HSE gives the (100) surface of orthorhombic RuB2 (10.0 Å thick film) an electronic density of states near the Fermi level (within about 0.2 eV) of 0.184 states/eV per atom. GGA-PBEsol predicts that Au_Rh (site 1 of 2) in B4 Ca2 Ni1 Rh4 in Fmmm (1 in every 12 substituted) has an electronic density of states near the Fermi level (within about 0.4 eV) of 0.219 states/eV per atom.